Calculated properties

According to transition-state theory on PBEsol, an isolated Sb adatom at the B-type step (triangular microfacet) on Hf(0001) (remark: the same calculation in r2SCAN+rVV10 missed its lab check on barriers) has a k_hop,down per path (T = 25 °C) of 1.8 s⁻¹, a k_hop,down per path (T = 100 °C) of 410 s⁻¹, a k_hop,down per path (T = 250 °C) of 210000 s⁻¹ and a k_hop,down per path (T = 400 °C) of 6.6e+06 s⁻¹.
According to transition-state theory on RPBE with r2SCAN+rVV10's prefactor, a single Ru adatom at a square-microfacet (A-type) step on the Os(0001) surface (remark: the same calculation in r2SCAN+rVV10 missed its lab check on barriers) has a k_hop,down per path (T = 25 °C) of 0.051 s⁻¹, a k_hop,down per path (T = 100 °C) of 32 s⁻¹, a k_hop,down per path (T = 250 °C) of 51000 s⁻¹ and a k_hop,down per path (T = 400 °C) of 3e+06 s⁻¹.